WC predicts that SnNi2Se3 (P-3m1) has a density of states within about 0.4 eV of the Fermi level of 0.550 states/eV per atom.
MVS gives As_{Ir} in VIr3 (Pm-3m) (4.17% As-doped) a density of states within about 0.4 eV of the Fermi level of 0.728 states/eV per atom.
DFT-r2SCAN predicts that AgSnSb (Pbca) (remark: doubtful: the k-mesh, or the interpolation on it, may be too coarse) has a density of states within about 0.4 eV of the Fermi level of 0.379 states/eV per atom.
r2SCAN+SOC predicts that I_{Te} in Y4C2Te (P21/m) (1 in every 4 substituted) has a density of states within about 0.4 eV of the Fermi level of 0.462 states/eV per atom.
r2SCAN+D3(BJ) predicts that V_{Se}^× in ZrPtSe2Te2 (P-3m1) (periodic cell with 24 atoms) has a density of states within about 0.4 eV of the Fermi level of 0.373 states/eV per atom.
DFT-HSE06 gives K2HfTaO6 (Fm-3m) a density of states within about 0.4 eV of the Fermi level of 0.398 states/eV per atom.
TM gives Rh3Pt12Cu (P4/mmm) a density of states within about 0.4 eV of the Fermi level of 1.413 states/eV per atom.
DFT-HSE06 predicts that Mn_{Ti} in TiCu2Al (Fm-3m) (1 in every 8 substituted) has a density of states within about 0.4 eV of the Fermi level of 0.261 states/eV per atom, a spin polarisation near the Fermi level of 4.71 %, a net spin moment of the cell of 4.766 μB and a largest spin moment on one atom of 4.233 μB.